antifluorite Mg2Ge (Fm-3m), on the r2SCAN structure | r2SCAN0 | calculated least direct gap 2.63 eV; vs measured: smallest direct gap = 1.6 eV (fluorite, Γ15 to Γ1 transition, from optical spectra)